Calculated properties

According to DFT-LDA, Pb2TeSe (No. 123) (remark: doubtful: it includes the strain energy of another functional's geometry) has a mixing enthalpy with respect to Fm-3m PbSe and Fm-3m PbTe of 34.36 meV per atom. According to DFT (PBEsol), the point defect Bi_Ti in a sheet of ZrTiP2Cl2 (1-in-6 replacement) (remark: doubtful) has a valence band maximum below the vacuum level of 5.48 eV. According to PBE+D3(BJ), the (11-20) surface of Ca2N (calcium subnitride) (No. 166) (d_slab = 9.0 Å) has a near-Fermi-level density of states (DOS, window half-width ≈ 0.2 eV) of 0.343 states/eV per atom. According to r2SCAN+rVV10, MoPt2 (No. 71) has a near-Fermi-level density of states (DOS, window half-width ≈ 0.2 eV) of 0.576 states/eV per atom and an average Fermi velocity of 5.662 10⁵ m/s. According to HSE06@PBE, the (11-20) surface of Al2PSb (No. 156) (d_slab = 4.1 Å) has a calculated band-gap energy of 2.35 eV. According to PBE+D3(BJ), Ta3S5Te (No. 8) has a unit-cell edge length a of 15.81 Å, a b of 3.327 Å, a unit cell dimension c of 7.450 Å, a mass per unit volume of 7.427 g/cc, an avg. NN distance r_NN of 2.466 Å and a ∠(a, c) of the conventional cell of 108.6 °. According to DFT (PBE), HfPbSi4N8 (No. 1) has a hole eff. mass (directional harmonic avg.) of 1.209 mₑ, a Hill shear modulus of 88.26 GPa, a Hill Young's modulus E_H of 221.0 GPa, a highest Γ-point phonon frequency of the simulation cell of 990.9 cm⁻¹ and a mixing enthalpy with respect to Cc PbSi2N4 and Cc HfSi2N4 of 26.17 meV per atom. According to DFT (PBE), the point defect O_F in Sr2SbF (No. 123) (12.5% O doping) has a calculated occupied-unoccupied gap of 0.000 eV. At the DFT (PBEsol) level, the point defect V_Nb[0] in 2H-LiNbS2 (simulation box of 32 atoms) (remark: doubtful) shows a net spin magnetic moment per cell of 0.068 μB and a maximum local spin moment of 0.012 μB. At the HSE06@PBE level, rhombohedral Bi2Se3 (R-3m) shows a calculated band-gap energy of 0.52 eV. In experiments on it, the band gap is 0.3 eV (298 K). At the DFT (PBE) level, rutile molybdenum(IV) oxide shows a magnetic moment per atom of 0.64 Bohr magnetons per atom. At the DFT (PBEsol) level, ZrNiSi2 (Pmn21) shows a formation energy per atom of -0.73 eV atom⁻¹.